Calculated properties

When a slab model of the orthorhombic Pbcn HfO2 (111) surface (free-standing, 3 cation layers) (indexed on a 4.9 × 5.7 × 5.2 Å cell, bare) is calculated with r2SCAN+rVV10 (remark: not checked against measurements; it may have no barrier to the lower form; only metastable), the surface stress along the cell's 7.15 Å edge (positive if tensile) is 1.64 N/m, the surface stress perpendicular to the cell's 7.15 Å edge (positive if tensile) is 1.53 N/m and the magnitude of the shear surface stress along the cell's 7.15 Å edge is 0.60 N/m.